DFT results

SevenNet-l3i5 (machine-learned potential) gives MgMnCo2Ag2 in P21/m (-2.25% uniaxial deformation along [001]) an energy relative to the unstrained cell of 2.765 meV/atom and a uniaxial stress, positive in tension of -2.707 GPa.